Simulation summary

As measured, unstrained BaTiO3 (Pm-3m) has a band gap of 3.41 eV (thermal gap from high-temperature equilibrium conductivity (above 600 C), conductivity minimum vs PO2).
Q: What does PBEsol give for cubic perovskite barium titanate (+1.6% biaxial strain in (001), no Poisson relaxation)?
A: The theoretical band gap is 1.68 eV.

Task: estimate the HSEsol result for Mg3Al3InSc2O12 [#8].
Answer: theoretical minimum direct band gap 5.377 eV

Q: What does r2SCAN+D3(BJ) give for CsCl-type cesium auride?
A: The effective mass of electrons is 0.25 m_0.

Q: What does PBEsol give for NbSiCSn [Cm]?
A: The ρ_calc is 6.519 g/cm^3, the mean nearest-neighbour distance is 2.162 Å, the cell length a is 24.02 Å, the unit-cell edge length b is 3.080 Å, the lattice parameter c is 5.235 Å and the conventional-cell β is 96.79 °.